Calculated properties

| crystal | system | method | remark | C–H bond length [Å] | interatomic distance between bonded C atoms [Å] | C–S bond length [Å] | height above the topmost non-hydrogen atom of the adsorbate-free surface [Å] |
|---|---|---|---|---|---|---|---|
| clean a-Al2O3 slab | C atom (in C2H5S; bonded to 2 H, C and S) of reacted EtSH (split into C2H5S (on Al) and H (on O)), coverage 0.90 per nm² | r2SCAN+rVV10 | one small patch, and a learned potential made the glass; other products may be lower | 1.09 | 1.52 | 1.84 | 2.3 |